compound, space group, theory, formation enthalpy [eV per atom]
Ni5Si3, "P63/mcm, #193", r2SCAN, -0.48
BeSiAsP, "Cc, #9", r2SCAN, -0.37
MgSc2Te4, C2/m, rev-vdW-DF2, -1.15
Pd6Te, "R-3m, #166", r2SCAN, -0.14
LaMg4Ni2, "P42/mnm, #136", r2SCAN, -0.13
AgSn3Te4, Pm-3m, r2SCAN+rVV10, -0.20
Fe6Ga2B, P-62m, r2SCAN, -0.14
ZrP2Se6, P42/m, r2SCAN, -0.60
Heusler Co2MnSb, "Fm-3m, #225", r2SCAN, -0.17
SnTaS2, "P63/mmc, #194", r2SCAN, -0.95
CaFe2O4-type BaLa2O4, -, HSE06, -3.25
BaPo, "Fm-3m, #225", r2SCAN+rVV10, -1.86
DyNiGe, "Pnma, #62", r2SCAN, -0.85
NaMnSi2O6 pyroxene, -, r2SCAN+U, -2.73
Cd3Te2Se, "P3m1, #156", r2SCAN+rVV10, -0.57
Ba4FeNbO8, "P21/c, #14", r2SCAN+U, -2.93